First-principles data

We ran GGA-PBEsol on CuSiSbS in R3m, No. 160 (remark: without LO-TO splitting) and found that its maximum zone-center phonon frequency (no LO-TO splitting) is 529 cm^-1.

We ran GGA-PBEsol on La3Sn in I4/mmm, No. 139 and found that its lowest optical phonon frequency at Γ (imaginary shown as negative) is 64.25 cm^-1, its phonon contribution to the basal-plane electrical resistivity at room temperature is 70.49 μΩ-cm, its c-axis resistivity due to electron-phonon scattering at room temperature is 76.48 μΩ-cm, its λ is 1.235 and its electronic mean free path at room temperature is 1.725 nm.

When NbMo3 in P4_2/mmc, No. 131 is calculated with PET-MAD-S 1.6 (machine-learned potential) (remark: without LO-TO splitting), the maximum zone-center phonon frequency (no LO-TO splitting) is 291 cm^-1.

We ran GGA-PBEsol on TaCu2In in Fm-3m, No. 225 (using the TaOs2In cell parameters) and found that its average nearest-neighbor distance is 2.748 angstrom and its Cu-site bond length averaged over the 8 nearest neighbours is 2.748 angstrom.

We ran r²SCAN on CdSnSe2 in P4/mmm, No. 123 (using the CdHgSe2 cell parameters) and found that its lowest optical phonon frequency at Γ (imaginary shown as negative) is 46.41 cm^-1.

We ran HSE on D022 TaAl3 in I4/mmm and found that its density of states within about 0.2 eV of the Fermi energy is 0.098 states/eV per atom.

When MgBe2ZnS4 in P-42m (-1% biaxial strain in the (001) plane) is calculated with SevenNet-0 (machine-learned potential) (remark: without LO-TO splitting), the maximum zone-center phonon frequency (no LO-TO splitting) is 528 cm^-1.

When In5GaAl2O12 in P1 (+3% biaxial strain in the (100) plane, other dimensions held) is calculated with GGA-PBEsol, the lowest optical phonon frequency at Γ (imaginary shown as negative) is 93.03 cm^-1, the average ε_∞ is 4.637 and the orientationally averaged refractive index in the long-wavelength limit is 2.153.